DFT results

Within HSE06 ΔSCF on r2SCAN+rVV10 geometries, a Fe atom (in C5H5FeO3; bonded to 3 C, and to 2 O of the surface) of the adsorbed product of the step O-Fe(C5H5)* + O3 → O-Fe(C5H5O3)* (earlier: FeCp2 binds at O-H and loses Cp as CpH) on α-cristobalite SiO2(101) surface with 4.9 single silanol groups per nm² (surface coverage 0.61 nm⁻²) (remark: not checked against measurements; the product may have lower forms; less sure, as electrons probably drifted into a level that the hole pulls down; about the mean of a spin-split line; less sure for a transition metal in a compound) is found to have a core-level Fe 2p3/2 binding-energy shift (relative to Fe bonded to 10 C in gaseous FeCp2) of 0.97 eV.